Calculated properties

formula, space group, case, functional, remark, result
"hydroxylated wurtzite ZnO(0001), with 5.6 bridging OH per nm²", -, "surface Zn atom (bonded to 5 O, and to Cl of the adsorbate; 0.9 Å below the adsorbate-free surface's top heavy atom) beside intact adsorbed AlCl3, coverage 0.92 per nm²", r2SCAN on r2SCAN+rVV10 geometries, "the slab has an unscreened polarization field; partly dissociated, with a bond stretched by over 18%; at best metastable, as a reacted form is lower; a bond of the surface opens", "Zn Bader charge (ground state) 1.35 e; Bader atomic charge q(Zn) in the core-hole final state, hole charge counted 1.91 e"
"bond-breaking step MoF5* → MoF4* + F* on fluorine-precovered molybdenum (110), 10.7 F nm⁻²", -, 1.12 nm² cell, rev-vdW-DF2, "the layer has a lower arrangement that the search missed; the layer rearranges into a higher form than its reference, and a lower one may exist", "Mo–F distance in the transition state, breaking bond 2.24 Å; absolute value of the transition-state imaginary frequency, frozen slab 20 cm-1; net adsorbate charge at the transition state from Bader analysis -1.35 e; ZPE difference between transition state and initial state -0.01 eV"
hexagonal NbSi2 (niobium disilicide), "P6_222, No. 180", "point defect Sb_Nb, rich limits set by the pure elements or spontaneous vacancies, ignoring other compounds", optB86b-vdW on r2SCAN geometries, not checked against measurements, "solution energy of Sb under Nb-rich conditions, relative to bulk Sb 5.56 eV; solution energy of Sb under Si-rich conditions, relative to bulk Sb 3.96 eV"
fluorinated monoclinic HfO2(-111) surface (18.3 F/nm²), -, "surface Hf atom (bonded to 3 O and 4 F, and to C of the adsorbate; 2.2 Å below the adsorbate-free surface's top heavy atom) beside intact adsorbed AlEt3, coverage 0.76 per nm²", r2SCAN ΔSCF on r2SCAN+rVV10 geometries, "its lab check passed, but had no case like this; the surface is metastable, as it has a lower form; partly dissociated, with a bond stretched by over 18%; a bond of the surface opens; less sure for a transition metal in a compound", initial-state component of the Hf 4f7/2 binding energy shift with respect to the substrate line 0.50 eV
"amorphous multicomponent oxide with In, Ga and Zn cations in a mole ratio of 2:1:1", -, "In atom (bonded to 5 O; 3.11 Å from the defect) at an O vacancy holding one H (charge +1; as H on metal; the missing O was bonded to 3 In; nearest metals In at 1.9 Å, In at 2.1 Å, In at 2.3 Å, In at 3.1 Å and Ga at 3.3 Å)", LAK on r2SCAN geometries, "such values missed their lab check, which had only other elements; a learned potential made the glass", ¹¹⁵In C_Q -114 MHz
gas-phase protolysis Co(acac)2 + (CH3)3CNH2 → Co((CH3)3CNH)(acac) + Hacac, -, "Hacac: acetylacetone (enol), acac: acetylacetonate", collision-limit rate theory on PW6B95-D3(BJ)//ωB97X-D3(BJ), "the same calculation in ωB97M-V missed its lab check on rates; no saddle was found, and the real rate may be far lower", upper-bound log₁₀[k_∞(100 °C)/(cm³ molec⁻¹ s⁻¹)] -28.8; upper-bound log₁₀[k_∞(200 °C)/(cm³ molec⁻¹ s⁻¹)] -24.4; upper-bound log₁₀[k_∞(300 °C)/(cm³ molec⁻¹ s⁻¹)] -21.6; upper-bound log₁₀[k_∞(400 °C)/(cm³ molec⁻¹ s⁻¹)] -19.6
hexagonal Os (osmium), "P6_3/mmc, No. 194", Au_Os at the (0001) I2 stacking fault, PBEsol on r2SCAN geometries, not checked against measurements; the reference site may not be converged, segregation energy at the site closest to the fault plane (negative = bound) -0.740 eV
reaction Ti(N(CH3)2)2Cl2* + H* → Ti(N(CH3)2)2Cl* + HCl* on Al-terminated Al3Ti(110) precovered with 17.1 H per nm², -, 1.4 nm² cell, r2SCAN+rVV10//rev-vdW-DF2, "the same calculation in rev-vdW-DF2 missed its lab check on clean surfaces' barriers; the layer rearranges into a higher form than its reference, and a lower one may exist; the search may have missed a lower arrangement of the layer; only an estimate, as no saddle converged", "activation energy relative to the separately adsorbed reactants 2.55 eV; E_TS(covered) − E_TS(clean), both relative to the gas phase 1.43 eV"
an O vacancy with added H near the interface of amorphous HfO2 on amorphous Al2O3, -, 0.9 Å into the amorphous Al2O3 from interface 1, HSE06, one site in one model; a lower structure may be missing; not checked against measurements, "reaction energy of passivation with H2 as the atomic reservoir, E_F at midgap of amorphous HfO2 (negative if exothermic) -0.44 eV"
amorphous In-Zn oxide (In:Zn = 2:1), -, "In atom (with a share of the trapped electrons; neighbours O at 2.15, 2.25, 2.31 and 2.31 Å; nearest metal In at 2.77 Å; 2.65 Å from the defect) at interstitial H (charge -1; as a hydroxyl; nearest metals In at 2.5 Å, Zn at 2.5 Å, In at 2.6 Å, In at 2.7 Å and In at 3.0 Å)", LAK on r2SCAN geometries, "such values missed their lab check, which had only other elements; a learned potential made the glass; it may ionize in a larger cell; metals trap two of the electrons, and in HSE06 such forms are almost never as stable as charge +1; the sign means little, as η is near 1", ¹¹⁵In C_Q -222 MHz; η (EFG) 0.99
non-crystalline Ga-Zn oxide of metal composition Ga:Zn = 1:5, -, "O atom (bonded to 4 Zn; 2.51 Å from the defect) at an O vacancy with one H 2.8 Å away (charge -1; as H on metal; the missing O was bonded to 1 Ga and 2 Zn; the metals nearest to the vacant site are Zn at 1.5 Å, Ga at 1.6 Å, Zn at 1.9 Å, Zn at 3.2 Å and Zn at 3.5 Å)", r²SCAN, "such values missed their lab check; a learned potential made the glass; metals trap two of the electrons, and in HSE06 such forms are almost never as stable as charge +1", C_Q(¹⁷O) 4.27 MHz; η (EFG) 0.34
"SiO2(101) (α-cristobalite, 4.9 single silanols/nm²)", -, "reaction O-Ta(NMe2)2(OH)2* + H2O → O-Ta(NMe2)(OH)3* + HNMe2 (co-reactant's ligand exchange; following O-H* + Ta(NMe2)5 → O-Ta(NMe2)4* + HNMe2 and then O-Ta(NMe2)4* + H2O → O-Ta(NMe2)3(OH)* + HNMe2 and then O-Ta(NMe2)3(OH)* + H2O → O-Ta(NMe2)2(OH)2* + HNMe2; the grafted Ta is bonded to one O and one OH of the surface), 1.63 nm² cell", RPBE//r2SCAN+rVV10, r2SCAN+rVV10 missed its lab check on barriers, barrier height ΔE‡ referenced to the adsorbed reactant state 0.46 eV; transition-state energy relative to the separated reactants 0.21 eV; reverse activation energy relative to the adsorbed products 1.19 eV; overall energy barrier including desorption (largest rise from any state to a subsequent one) 0.60 eV
"amorphous multicomponent oxide with In, Ga and Zn cations in a mole ratio of 3:2:1", -, "O atom (bonded to 2 In and 1 Ga; 3.35 Å from the defect) at an O vacancy (charge +2; the missing O was bonded to 2 In and 1 Ga; nearest metals Ga at 2.1 Å, In at 2.4 Å, In at 2.4 Å, In at 3.5 Å and Ga at 3.7 Å)", r²SCAN, such values missed their lab check; a learned potential made the glass, C_Q(¹⁷O) 5.47 MHz; η (EFG) 0.20
Bi/Al(110) (single adatom), -, -, PBEsol, the same calculation in r2SCAN+rVV10 missed its lab check on barriers, "E_d (hopping, easiest direction) 0.622 eV; adatom migration barrier for hopping in the second most favorable direction 0.781 eV; exchange-mechanism migration barrier of the adatom at the surface 0.676 eV"
"an SnS-type monolayer of Pb2SSe (Pb and S above, Pb and Se below)", -, relaxed from a polar start, PBEsol, not checked against measurements; it has no polar well, lattice constant along the armchair direction 4.254 Å; unit-cell length along the zig-zag direction 4.254 Å; thickness between the outermost atomic planes 2.78 Å; metal off-centring along the armchair axis 0.004 Å; V(top vacuum) − V(bottom vacuum) 0.090 V
CH3CHO* on Ni(111), -, -, r2SCAN+rVV10//rev-vdW-DF2, the same calculation in rev-vdW-DF2 missed its lab check on binding energies, "harmonic-oscillator adsorption free energy at 10 Pa, 200 °C 0.18 eV; harmonic-oscillator adsorption free energy at 10 Pa, 300 °C 0.45 eV; harmonic-oscillator adsorption free energy at 10 Pa, 400 °C 0.72 eV"
Nb self-diffusion along the Σ5 (310)[001] symmetric tilt grain boundary in bcc Nb, -, -, r²SCAN, this method missed its lab check, "Nb vacancy migration energy along [001] 0.14 eV; Nb vacancy migration energy along [1-30] 0.14 eV; E_m(Nb_i) along [001], self-interstitial 0.02 eV"
TiSi, Pnma, "Al on Si's site, rich limits set by the pure elements or spontaneous vacancies, ignoring other compounds", PBEsol on r2SCAN geometries, not checked against measurements, "solution energy of Al under Ti-rich conditions, relative to bulk Al -0.63 eV; solution energy of Al under Si-rich conditions, relative to bulk Al 1.08 eV"
reaction MoHCp2* → MoH(Cp)* + (Cp)* on Mo/Si-terminated tetragonal MoSi2(110), -, -, optB88-vdW//rev-vdW-DF2, this method puts whole depositions too far uphill, reaction energy at infinite separation of the adsorbed species -0.63 eV
reaction CoCl2* + Si* → CoCl* + SiCl* on Co/Si-terminated CoSi2(110), -, -, harmonic transition-state theory on optB88-vdW//rev-vdW-DF2, "the same calculation in rev-vdW-DF2 missed its lab check on barriers; the saddle is only one stage's, and another may be higher; DFT didn't follow the whole path", "log10 of the forward rate constant in site⁻¹ s⁻¹ at 200 °C and unit coverages 8.5; log10 of the forward rate constant in site⁻¹ s⁻¹ at 300 °C and unit coverages 9.2; log10 of the forward rate constant in site⁻¹ s⁻¹ at 400 °C and unit coverages 9.8; log10(k_rev/s⁻¹) at 300 °C, per site at unit coverages -0.4"
rock salt Zn0.67Mg0.33O with Be on 4.17% of the cation sites, -, "stress-free, one quasi-random Zn30Mg16Be2O48 cell", HSE06 on r2SCAN+rVV10 geometries, this method missed its lab check, computed E_g (counting any defect levels) 3.58 eV
In_As point defect near the HfO2/In-terminated InAs(001) heterointerface, -, "8.2 Å into the InAs from interface 1, the upper cation-terminated (001) face of InAs against HfO2, at a site bonded to 4 In", HISS, one site in one model; one charge is only metastable; the same calculation in HSE06 missed its lab check, thermodynamic charge-state transition energy (0/-1) from the valence band top of InAs 0.66 eV; thermodynamic charge-state transition energy (-1/-2) from the valence band top of InAs 1.02 eV
(111) surface of SrF2, -, "ligand transfer F* + Sn(acac)2 → acac* + SnF(acac), which hands acac to a top Sr atom (originally bonded to 7 F), 1.29 nm² cell", r2SCAN+rVV10, not checked against measurements, binding energy of the reactant on the surface before reaction (negative if bound) -1.25 eV; ΔE (separated reactants → separated products) 0.18 eV
hydrogen interstitial (H_i) in a-In-Ga-Zn-O with In:Ga:Zn = 3:1:1, -, "charge -1, as a hydroxyl whose O is bonded to Zn at 2.01 Å, In at 2.12 Å, Zn at 2.18 Å, with the next O 1.58 Å from H", r²SCAN, a learned potential made the glass; this method's wavenumbers just missed their lab check, calculated harmonic O-H stretch frequency 2798 cm-1; O–H bond distance 1.013 Å; QTAIM charge of H 0.61 e
a 4-atom Mg cluster on monolayer MoSe2, -, "lowest form found, unreacted with the surface", PBEsol, "the same calculation in r2SCAN+rVV10 missed its lab check; a larger cell may hold a lower, longer shape", "E_b/n relative to isolated adatoms (positive = attractive) 0.38 eV; single-atom removal energy, referenced to an isolated adatom on the surface 0.47 eV; ΔE per atom relative to bulk metal 0.90 eV; E_b/n relative to isolated gas-phase atoms (positive = bound) 0.81 eV; fragmentation energy into adsorbed clusters of 2 and 2 atoms 0.78 eV"
adsorbed Mo(CO)6 on Si-terminated Mo5Si3(110), -, -, rev-vdW-DF2, -, r(Mo–C) within the adsorbate 2.06 Å; r(C–O) within the adsorbate 1.15 Å
excess Ti atom in non-crystalline W50Si20N30, -, "relaxed from the largest voids, mean over sites", RPBE on r2SCAN geometries, the same calculation in r2SCAN missed its lab check; a learned potential made the glass; other atoms move most in some hops; the glass settled further at some sites; single hops understate the barrier to diffusion, min E_m (single hop) 1.62 eV; E_sol at the TS of the minimum-barrier hop (vs. bulk Ti) 0.46 eV
"dangling bond on a Ge atom back-bonded to two Ge and one Si, near the interface between SiO2 and unstrained Si0.25Ge0.75(001)", -, "0.5 Å into the Si0.25Ge0.75 from interface 2, total charge 0, reaction: Ge• + H2O → Ge-OH + H", RPBE, "one path at one site in one model; the released atom ends up bonded, not free; an end point may not be fully relaxed; the path dips below its end; not checked against measurements", E_FS − E_IS 1.69 eV
corundum (aluminium oxide), -, "(Ge_Al–N_O) defect complex, charge -1, spin 1/2, about C1 symmetry, nucleus: O with 3 Al at 1.79 to 1.91 Å, 2.39 Å from the atom with the most spin", DD-PBE0 on HSE06 geometries, this charge is never the stable one, Fermi contact hyperfine coupling a_iso of ¹⁷O -85.8 MHz; ¹⁷O anisotropic hfi parameter (A∥ − a)/2 -14.2 MHz; ¹⁷O quadrupolar coupling constant C_Q 2.78 MHz; net spin within the atom's Voronoi cell 0.096 electrons
V_O in amorphous In-Ga-Zn-O (In:Ga:Zn = 1:1:4 at. ratio), -, "156-atom sample no. 4, Fermi level at the conduction band minimum, against ½O2", DD-PBE0, a learned potential made the glass; not checked against measurements, "lowest defect formation energy over all sites, charge state +2 3.28 eV"
bare hexagonal La2O3(0001), -, "band of the C-H stretch of CH3 bonded to N (the 3rd highest in wavenumber of 3 such; one mode per cell) at the reacting site after the step SiMe3(NMe2) → SiMe3* + NMe2*, 1.2 nm² cell", PBEsol, such values missed their lab check in r2SCAN+rVV10; the product may have lower forms, ν̃_harm 2627 cm-1
4H-SiC, P63mc, "Be on Si's site, 4H polytype, charge -1, Cs symmetry, local vibrational mode: the 3rd highest of 3, mainly a stretch of C-Be, in a phonon gap", HSE06 at r2SCAN's lattice, "its lab check passed, but had no case like this", ν_harm 708 cm-1